GGA-PBEsol predicts that SrCd2As2 (P-3m1) ((0001) biaxial strain, ε = -1.2%) has a lowest zone-center optical phonon frequency (negative if imaginary) of 61.77 cm^-1.

GGA-PBE predicts that BaNaAgSnSe4 (C2) (at 1 GPa) has a maximum distance from Ba to its first-shell neighbors of 3.485 Å and a ΔV/V0 of -3.196 %.

MACE-MPA-0 (machine-learned potential) gives BiRhO2S (P4mm) a bulk elastic modulus of 97 GPa.

GGA-PBE gives a 2D form of TaWS4 (in-plane uniaxial ε = +1.5%, ⊥ shortest lattice translation) a calculated Eg of 0.00 eV.

r2SCAN+rVV10 gives LaBi2FeO6 (R3) (remark: doubtful: it includes the strain energy of another functional's geometry) a formation enthalpy of -1.97 eV/atom.

GGA-PBE gives Sc2TaNbN4 (P-6m2) (P-6m2 order with 20% unlike pairs) a volume per atom of 11.0 Å³/atom.

GGA-PBEsol predicts that ordered Ge1.5Si1.5N4 (C2) ((001) biaxial strain, ε = -1.5%) has an elastic strain energy of 7.443 meV atom⁻¹ and an average in-plane stress (tensile positive) of -7.571 GPa.

r²SCAN gives Sc5GaN6 (P3m1) (lattice parameters set to In5GaN6 values) a mean nearest-neighbour distance of 2.105 Å and a mean distance d_avg of the 4 nearest atoms from the Sc site of 2.145 Å.

optB88-vdW predicts that AgInNCl (R3m) has a calculated Eg of 0.00 eV.

GGA-PBE predicts that Li4CaB2O6 (Pnnm) (+3% biaxial strain in the (100) plane) has a maximum distance from Ca to its first-shell neighbors of 2.453 Å and an out-of-plane strain ε⊥ for the (100) orientation of -2.044 %.

GGA-PBEsol gives InGa4YN6 (P3m1) a cell length a of 3.325 Å, a unit-cell parameter c of 16.35 Å, a ρ_calc of 6.011 g/cm³, a mean nearest-neighbour distance of 1.980 Å, a min. Ga–1NN distance of 1.924 Å and a maximum distance from Ga to its first-shell neighbors of 2.015 Å.

GGA-PBE predicts that Ge5Si9 (R3m) (+0.75% strain applied along the [0001] axis) has a mean lateral strain ε_lat of -0.112 %.

PET-OMat-S (machine-learned potential) predicts that Sn2Ge5C (R3m) (remark: without LO-TO splitting) has a highest-frequency Γ mode without LO–TO splitting of 562 cm^-1.

GGA-PBE predicts that KNa2SbI6 (P4/m) has a volume per atom of 47.4 Å³/atom.

GGA-PBEsol gives Al3P2As (C222) (+0.8% biaxial strain in the (001) plane) a volume per atom of 21.4 Å³/atom.

PBE+D3(BJ) gives ordered GaSe0.5S0.5 (P-6m2) (remark: doubtful) a ρ_calc of 4.527 g/cm³.